compound & system & functional & remark & log10 of the forward rate constant in s⁻¹ at 200 °C & log10 of the forward rate constant in s⁻¹ at 300 °C & log10 of the forward rate constant in s⁻¹ at 400 °C & log10(k_rev/s⁻¹) at 300 °C, per site at unit coverages \\
\hline
H transfer from adsorbed acac to the Mo(321) surface to form adsorbed CH3C(O)CHC(CH2)O & acac: acetylacetonate & harmonic transition-state theory on optB88-vdW//rev-vdW-DF2 & the same calculation in rev-vdW-DF2 missed its lab check on barriers & 9.6 & 10.2 & 10.6 & 4.3 \\
the reaction CCHCO* → CHC* + CO* on Ir(211) & - & harmonic transition-state theory on RPBE//rev-vdW-DF2 & - & 10.0 & 10.6 & 11.0 & -3.1 \\